DFT results

| compound | method | remark | energy of the substitutional F above the most stable state of F there [eV] | energy of the pair of substitutional F and a vacancy on Ir sites above the most stable state of F there [eV] | energy of the interstitial F above the most stable state of F there [eV] |
|---|---|---|---|---|---|
| grain-boundary diffusion of F in the fcc Ir Σ5 (001) twist boundary | DFT-r2SCAN | this method missed its lab check | 0.00 | 0.31 | 1.21 |